compound  space group  method  result
Zr$_2$CoZn$_3$  R$\bar{3}$m  DFT-r2SCAN  n(Zr 4d) per atom summed over filled states 3.5; normalized first moment of the occupied Zr 4d projected density of states about E$_F$ -1.69 eV; n(Co 3d) per atom summed over filled states 7.8; normalized first moment of the occupied Co 3d projected density of states about E$_F$ -2.35 eV; n(Zn 3d) per atom summed over filled states 9.9; normalized first moment of the occupied Zn 3d projected density of states about E$_F$ -7.31 eV
HfNbRu$_2$  P4/mmm  DFT-r2SCAN  total magnetic moment per atom 0.06 Bohr magnetons per atom